First-principles data

With DFT-PBEsol, we obtain for a neutral N interstitial in Ti5GeSi2 in Fmmm (32-atom cell, from the pure elements) (remark: doubtful: it relaxed to a cell whose proportions differ from the given one's by over 8%) an energy of formation of -1.35 eV.
With hybrid DFT (HSE06), we obtain for BaPt₄In₆ in I-42m a calculated band-gap energy of 0.00 eV.
With MACE-MPA-0 (machine-learned potential), we obtain for HfB in Cmcm a V/N of 12.7 Å³ per atom.
Calculations on Ba₂MgBi₂ in Cmc2₁ with mBEEF yield a calculated lowest direct band-gap energy E_dir of 0.762 eV.
Calculations on ordered Ge₀.₇₅Sn₀.₂₅Pb in Cm with DFT (r2SCAN) yield a mean separation ⟨d⟩ between tin and its 4 closest neighbors of 2.840 Å and a mean separation ⟨d⟩ between lead and its 4 closest neighbors of 2.868 Å.
Calculations on Ni₂SnO₄ in Fd-3m with DFT-PBEsol yield an E_form of -1.06 eV atom⁻¹.
With DFT (r2SCAN), we obtain for a neutral vacancy on the silver sublattice (VAg) (next to 9 Ag and 3 Cu) in Ag₃Cu₂ in R-3m (simulation box of 35 atoms) a DOS within ~0.4 eV of EF of 0.272 states/eV per atom.
With DFT-PBEsol, we obtain for chlorine on the selenium site (ClSe) (site 2 of 2) in ordered PbS₀.₃₇₅Se₀.₅Te₀.₁₂₅ in P4/mmm (1-in-8 replacement) (remark: doubtful) a total magnetic moment per cell of 0.113 μ_B and a maximum site-projected spin moment of 0.015 μ_B.
With hybrid DFT (HSE06), we obtain for aluminum on the mercury site (AlHg) in copper tetraiodomercurate (Cu₂HgI₄) in P-42m (1-in-4 replacement) (remark: doubtful: it includes the strain energy of another functional's geometry) a ΔE_sub of 0.13 eV.
Calculations on Mo₂Rh₄CoNi in Ima2 with MACE-MPA-0 (machine-learned potential) yield a V/N of 13.6 Å³ per atom.
Calculations on Sn₂PtSe₆ in P-31m with DFT (r2SCAN) yield a conduction-band effective mass of 0.51 m0.
With hybrid DFT (HSE06), we obtain for Ta₂NbAl₂ in P4/mbm a DOS within ~0.2 eV of EF of 0.249 states/eV per atom.
Calculations on a 2D sheet of delta-gallium monoselenide in P6₃mc (number of layers: 3) with rev-vdW-DF2 yield an E_vac − E_CBM of 4.40 eV. As measured, GaSe (phase not stated) has an electron affinity of 3.35 eV.
With DFT-PBEsol, we obtain for boron on the platinum site (BPt) in 1T-platinum ditelluride (1-in-18 replacement) a DOS within ~0.4 eV of EF of 0.369 states/eV per atom.
Calculations on bismuth on the arsenic site (BiAs) in BaZrAs₂O₈ in P-3 (1-in-6 replacement) with DFT-PBEsol yield a ΔE_sub of 3.49 eV.
Calculations on La₆PS₅ in C2/m with N12 (remark: doubtful: it includes the strain energy of another functional's geometry) yield an E_form of -2.02 eV atom⁻¹.
With DSH, we obtain for a neutral vacancy on the thallium sublattice (VTl) in Na₂AgTlF₆ in R3 (simulation box of 40 atoms) a calculated largest energy gap near the Fermi level of 5.653 eV, a calculated energy separation between the highest filled and lowest empty states of 5.653 eV, a total magnetic moment per cell of 3 μ_B and a maximum site-projected spin moment of 0.718 μ_B.
With MS0, we obtain for iridium on the magnesium site (IrMg) in LiNbO3-type magnesium titanium trioxide (1-in-8 replacement) a total magnetic moment per cell of 0.999 μ_B and a maximum site-projected spin moment of 0.141 μ_B.
Calculations on the ordered W₁.₅Mo₁.₅Al (10-10) surface in R32 (thickness t = 6.0 Å) with hybrid DFT (HSE06) yield a calculated band-gap energy of 0.00 eV.
Calculations on Fr₃KCl₄ in Cmmm with DFT (r2SCAN) yield a GH of 6.34 GPa, a Hill-averaged Young's modulus of 16.61 GPa, a Poisson's ratio (Hill) of 0.311, a longitudinal sound speed in the polycrystalline material of 2.344 km s⁻¹, a shear sound speed (polycrystalline) of 1.229 km s⁻¹ and a θD from the mean sound velocity of 117.7 K.
Calculations on the Ta₅Ru (110) surface in P4/mmm (thickness t = 4.5 Å) with DFT (r2SCAN) yield an average nearest-neighbour interatomic distance of 2.617 Å, an extent of the slab's atomic coordinates along the surface normal of 2.239 Å and a minimum atomic pair distance r_min of 2.535 Å.
Calculations on the MgSc₂Pd₄Sn (11-20) surface in R-3m (thickness t = 9.1 Å) with HISS yield a calculated band-gap energy of 0.00 eV.
Calculations on tin on the titanium site (SnTi) in Ti₂InN MAX phase (1-in-16 replacement) with r²SCAN+SOC yield a DOS within ~0.4 eV of EF of 0.490 states/eV per atom.
Calculations on the (110) surface of MnN in I4/m (15.8 Å film) with DFT-PBEsol yield a calculated band-gap energy of 0.00 eV.